Computed values

Calculations on Ge₂Nb₃SiTi₃ in P6̄2m with PET-MAD-S 1.6 (machine-learned potential) yield an enthalpy of formation of -0.68 eV per atom.
Calculations on intermetallic Sc₄Pt₂CuZn in R3̄m with MACE-MPA-0 (machine-learned potential) yield an enthalpy of formation of -0.82 eV per atom.
With MACE-MPA-0 (machine-learned potential), we obtain for Al₄GaIn₃N₂P₆ in Cm an enthalpy of formation of -0.29 eV per atom.
With optB86b-vdW, we obtain for MnNi3Te2Se2 in Cmm2 (remark: doubtful: it includes the strain energy of another functional's geometry) an enthalpy of formation of -0.23 eV per atom.
Calculations on Ba₃Nb₂SnO₉ (barium niobium tin oxide) in P3̄m1 with GGA-PBEsol yield an enthalpy of formation of -2.75 eV per atom.
With r²SCAN, we obtain for GeHf₂SiTi in Pmc2₁ an enthalpy of formation of -0.79 eV per atom.
Calculations on CuAgBiO3 in Pc with r²SCAN yield an enthalpy of formation of -0.71 eV per atom.
With PET-OMat-S (machine-learned potential), we obtain for Co₄Ge₆SiSn in Cm an enthalpy of formation of -0.13 eV per atom.
Calculations on HfZr₂W₃N₆ (hafnium zirconium tungsten nitride) in P3 with r²SCAN yield an enthalpy of formation of -1.18 eV per atom.
With HSE, we obtain for CuInS₄Sb in Imma an enthalpy of formation of -0.38 eV per atom.
With r2SCAN+D3(BJ), we obtain for intermetallic Rh₄Pd in Immm an enthalpy of formation of 0.05 eV per atom.
With r2SCAN+SOC, we obtain for intermetallic Y₃Sn₇ in Cmmm (remark: doubtful: it includes the strain energy of another functional's geometry) an enthalpy of formation of -0.57 eV per atom.